DFT results

1. rutile TiO2, (100) film clamped to the lattice of RuO2, space group Pnn2: HSE06 on r2SCAN+rVV10 geometries (remark: not checked against measurements) calculated band-gap energy 3.59 eV